Calculated properties

ZnMg (R-3m) by DFT (LDA) (remark: doubtful) → mean magnitude of the group velocity on the Fermi surface 9.088 10⁵ m/s
InBi (P4/nmm) by LDA (VWN) (remark: doubtful) → mean magnitude of the group velocity on the Fermi surface 6.410 10⁵ m/s
AgZr (P-3m1) by AM05 (remark: doubtful) → mean magnitude of the group velocity on the Fermi surface 3.004 10⁵ m/s
ordered AlP0.5Sb0.5 (R-3m) by BEEF-vdW (remark: doubtful) → mean magnitude of the group velocity on the Fermi surface 8.374 10⁵ m/s
In (Cmcm) by rSCAN (remark: doubtful) → mean magnitude of the group velocity on the Fermi surface 13.64 10⁵ m/s
NiPt2Zn (P4/mmm), on the lattice of NiCu2Zn by DFT (LDA) (remark: doubtful) → mean magnitude of the group velocity on the Fermi surface 3.756 10⁵ m/s
Ba2SrNa (F-43m), on the lattice of Ba2SrCa by DFT (PBEsol) (remark: doubtful) → mean magnitude of the group velocity on the Fermi surface 2.485 10⁵ m/s
LiCu3 (Pmm2), on the lattice of PdCu3 by DFT (PBEsol) (remark: doubtful) → mean magnitude of the group velocity on the Fermi surface 8.290 10⁵ m/s
CaYGaSi (Amm2) by optB86b-vdW (remark: doubtful) → mean magnitude of the group velocity on the Fermi surface 2.778 10⁵ m/s
Zn2Al (P-3m1) by DFT (LDA) (remark: doubtful) → mean magnitude of the group velocity on the Fermi surface 12.36 10⁵ m/s
ordered Ba0.75Ca0.25 (P4/mmm) by hybrid DFT (HSE06) (remark: doubtful) → mean magnitude of the group velocity on the Fermi surface 2.180 10⁵ m/s
SrCaZnGa (F-43m), on the lattice of SrCaMgGa by OFR2 (remark: doubtful) → mean magnitude of the group velocity on the Fermi surface 6.076 10⁵ m/s
CuAgZnIn (F-43m) by DFT (PBEsol) (remark: doubtful) → mean magnitude of the group velocity on the Fermi surface 14.97 10⁵ m/s
L1₂-ordered Pt3Ag, +1% uniaxial strain along [110] by DFT (PBEsol) → mean magnitude of the group velocity on the Fermi surface 4.292 10⁵ m/s, strain-induced change in total energy 0.850 meV/atom, uniaxial normal stress (compression negative) 1.756 GPa
ZnSi (R-3m) by DFT (PBEsol) (remark: doubtful) → mean magnitude of the group velocity on the Fermi surface 11.68 10⁵ m/s
AuCu (Pm-3m) by DFT (r2SCAN) (remark: doubtful) → mean magnitude of the group velocity on the Fermi surface 11.27 10⁵ m/s
PtAg3 (Pm-3m) by DFT (r2SCAN) → mean magnitude of the group velocity on the Fermi surface 9.449 10⁵ m/s, polarization-averaged intraband plasma energy 7.126 eV, direction-averaged resistivity scaling figure of merit (ρ0λ) 10.61 10⁻¹⁶ Ω m²
B2 MnPd, -1.2% biaxial strain in the (001) plane by TM (remark: not the ground state; doubtful) → mean magnitude of the group velocity on the Fermi surface 5.164 10⁵ m/s, strain-induced change in total energy -2.419 meV/atom
InGe (Fd-3m) by HISS+SOC (remark: doubtful) → mean magnitude of the group velocity on the Fermi surface 9.863 10⁵ m/s
Rh (P63/mmc), -2% biaxial strain in the (0001) plane by DFT (PBEsol) (remark: doubtful) → mean magnitude of the group velocity on the Fermi surface 4.455 10⁵ m/s
CdAg (R-3m) by BEEF-vdW (remark: doubtful) → mean magnitude of the group velocity on the Fermi surface 12.94 10⁵ m/s
Mo2RhIr (Pmmm) by DFT (PBEsol) → mean magnitude of the group velocity on the Fermi surface 6.084 10⁵ m/s, modulus of rigidity (Hill average) 183.1 GPa, Young's modulus (Voigt–Reuss–Hill average) 460.7 GPa, polarization-averaged intraband plasma energy 7.185 eV, direction-averaged resistivity scaling figure of merit (ρ0λ) 7.572 10⁻¹⁶ Ω m², Poisson's ratio (Voigt–Reuss–Hill average) 0.258
RuCuAl2 (R3m) by AM05 (remark: doubtful) → mean magnitude of the group velocity on the Fermi surface 4.686 10⁵ m/s
TiIn (Pmma) by DFT (PBEsol) → mean magnitude of the group velocity on the Fermi surface 2.261 10⁵ m/s, modulus of rigidity (Hill average) 48.14 GPa, Young's modulus (Voigt–Reuss–Hill average) 125.1 GPa, Poisson's ratio (Voigt–Reuss–Hill average) 0.300, aggregate compressional wave velocity VP 4.816 km/s, transverse wave speed cT in a polycrystalline solid 2.576 km/s
ordered PdIn0.5Al0.5 (Fm-3m) by DFT (PBEsol) (remark: doubtful) → mean magnitude of the group velocity on the Fermi surface 10.83 10⁵ m/s
hcp Au by DFT (r2SCAN) (remark: doubtful) → mean magnitude of the group velocity on the Fermi surface 14.00 10⁵ m/s
CoTe2 (P-3m1) by rMS-RPBEl (remark: doubtful) → mean magnitude of the group velocity on the Fermi surface 6.551 10⁵ m/s
ordered AgIn0.5Ga0.5 (P4/mmm) by hybrid DFT (HSE06) (remark: doubtful) → mean magnitude of the group velocity on the Fermi surface 12.16 10⁵ m/s
HfGe (Cmcm) by r²SCAN-L (remark: doubtful) → mean magnitude of the group velocity on the Fermi surface 4.242 10⁵ m/s
Pd3Zn (Pmmm) by rev-vdW-DF2 → mean magnitude of the group velocity on the Fermi surface 2.948 10⁵ m/s
Nb2CrMn (Fm-3m), on the lattice of Nb2CrRu by DFT (LDA) (remark: doubtful) → mean magnitude of the group velocity on the Fermi surface 3.950 10⁵ m/s
HfPt2Zn (P4/mmm) by DFT (LDA) (remark: doubtful) → mean magnitude of the group velocity on the Fermi surface 4.430 10⁵ m/s